optB88-vdW on rev-vdW-DF2 geometries gives an ordered monolayer of the thiol C11H24OS (R-SH → RS* + ½ H2, R = 11-hydroxyundecyl) on adsorbate-free Al(111) surface (packing density 3.63 molecules/nm², 1 per supercell) (remark: not checked against measurements; a thicker slab binds a little more weakly) a per-molecule reaction energy ΔE_r (from the uncoated surface and gaseous reactant, ΔE_r < 0 favorable) of -2.58 eV.